crystal, symmetry, method, remark, result
hexagonal strontium manganite, "P63mc, #186", r²SCAN+U, -, total magnetic moment per atom 0.00 μ_B/atom
monoclinic potassium copper palladium selenide KCuPdSe5, "P21/m, #11", r²SCAN, -, total magnetic moment per atom 0.00 μ_B/atom
monoclinic Sm4N2S3, "C2/m, #12", PBE, 4f moments left out, total magnetic moment per atom 0.00 μ_B/atom
double perovskite barium lutetium tantalate, -, r²SCANh, -, cell volume per atom 14.7 Å³ per atom
Cs2LiCrF6, Fm-3m, r²SCAN+U, -, formation energy -3.10 eV/atom
rhombohedral strontium magnesium selenide SrMgSe2, "R-3m, #166", r²SCANh, -, cell volume per atom 25.2 Å³ per atom
orthorhombic lead yttrium copper sulfide PbYCuS3, "Pnma, #62", r²SCAN, -, formation energy -1.31 eV/atom
triclinic VN3S2Cl2, "P-1, #2", HSE06, -, calculated band-gap energy 1.73 eV